Within r²SCAN+U, Cs₂VOF₄·H₂O [C2/c, #15] is found to have an electrons per atom (filled shells, H 1s) of 0.3, a band centre from the valence band top (filled shells, H 1s) of -8.64 eV, an electrons per atom (filled shells, F 2p) of 5.7 and a band centre from the valence band top (filled shells, F 2p) of -4.22 eV.
Within DFT (r2SCAN), Na2ZnF5 [Immm] is found to have a nearest neighbours (Zn–F) of 1.92 Å and a nearest neighbours (Na–F) of 2.32 Å.
Mg₂InGe [P2₁/m, #11] was studied in DFT (r2SCAN), where its plasma frequency equals 5.12 eV, its rms Fermi velocity equals 9.20 ×10⁵ m/s, its resistivity times mean free path equals 18.2 ×10⁻¹⁶ Ω m², its lowest plasma frequency equals 4.54 eV, its highest plasma frequency equals 5.42 eV and its resistivity times mean free path along best axis equals 16.4 ×10⁻¹⁶ Ω m².
Within r²SCAN+U, Zn₂MnSbO₆ [P2₁/m, #11] is found to have a hole mass (along b) of 3.0 m_e and a hole mass (along a) of 3.1 m_e.
Within DFT (r2SCAN), Ba6RhPdAg2 [P21/c] is found to have an electrons per atom (filled shells, Ba 5p) of 6.0, a band centre from the Fermi level (filled shells, Ba 5p) of -14.18 eV, an electrons per atom (filled shells, Rh 4d) of 9.1, a band centre from the Fermi level (filled shells, Rh 4d) of -1.80 eV, an electrons per atom (filled shells, Pd 4d) of 9.7 and a band centre from the Fermi level (filled shells, Pd 4d) of -2.83 eV.
Sb-121 Moessbauer spectrometry of Pd₈AlSb₂ [Immm, #71] was studied in DFT (r2SCAN), where its isomer shift against InSb (Sb) equals 1.78 mm/s, its quadrupole coupling (Sb) equals 1.55 mm/s, its field gradient Vzz (Sb) equals -3.54 ×10²¹ V/m² and its field gradient's asymmetry (Sb) equals 0.40.
Ca₂ZnAsP [Cmc2₁, #36] was studied in DFT (r2SCAN), where its field gradient Vzz (Zn) equals 2.77 ×10²¹ V/m², its field gradient's asymmetry (Zn) equals 0.63, its quadrupole coupling size (Zn) equals 8.17 MHz, its highest NQR line (Zn) equals 2.30 MHz, its field gradient Vzz (As) equals -10.5 ×10²¹ V/m² and its field gradient's asymmetry (As) equals 0.35.
Within r²SCAN+rVV10, GeTeSe [C2/m] is found to have a states at Fermi level with spin-orbit coupling of 0.47 per eV per atom.
Within r²SCAN+rVV10, HgTl2Te [R-3m] is found to have a mean Bader charge (Hg) of -0.09 e, a mean Bader charge (Tl) of 0.39 e and a mean Bader charge (Te) of -0.70 e.
Within DFT (r2SCAN), Ba₂RuIr₃O₁₂ [Cm, #8] is found to have a states at the Fermi level per eV per atom of its element (Ba 5d) of 0.044, a states at the Fermi level per eV per atom of its element (Ru 4d) of 0.18, a states at the Fermi level per eV per atom of its element (Ir 5d) of 0.73 and a states at the Fermi level per eV per atom of its element (O 2p) of 0.17.
PtIrI₆Br [P312, #149] was studied in r²SCAN+rVV10, where its electron density of states mass equals 4.3 m_e, its effective density of conduction states at 300 K equals 2.2e+20 per cm³, its distance to the next conduction band equals 0.00 eV, its hole mass equals 0.48 m_e, its hole density of states mass equals 0.48 m_e and its effective density of valence states at 300 K equals 8.2e+18 per cm³.
Within DFT (r2SCAN), TiTaGe2As2 [P4mm] is found to have an electrons per atom (filled shells, Ti 3d) of 3.0, a band centre from the Fermi level (filled shells, Ti 3d) of -1.98 eV, an electrons per atom (filled shells, Ta 5d) of 4.1, a band centre from the Fermi level (filled shells, Ta 5d) of -2.97 eV, an electrons per atom (filled shells, Ge 4s) of 1.3 and a band centre from the Fermi level (filled shells, Ge 4s) of -9.27 eV.
MgCdTe2 [Amm2] was studied in r²SCAN+rVV10, where its gap slope with pressure equals 54.6 meV/GPa, its calculated gap slope with log volume equals -1.24 eV, its calculated least direct gap slope with log volume equals -1.24 eV and its hydrostatic bulk modulus equals 22.6 GPa.
Within hybrid DFT (HSE06), C₁₉H₁₃BrOS [P1̄, #2] is found to have a calculated band gap of 3.18 eV.
AgMnO₄ [P2₁/c, #14] was studied in DFT (r2SCAN), where its elastic constant (C11) equals 46.3 GPa, its elastic constant (C12) equals 27.9 GPa, its elastic constant (C13) equals 33.0 GPa, its elastic constant (C22) equals 46.0 GPa, its elastic constant (C23) equals 25.3 GPa and its elastic constant (C33) equals 67.7 GPa.
Fr₃BiF₆ [P2₁/c, #14] was studied in DFT (r2SCAN), where its nearest neighbours (Bi–F) equals 2.27 Å and its nearest neighbours (Fr–F) equals 2.96 Å.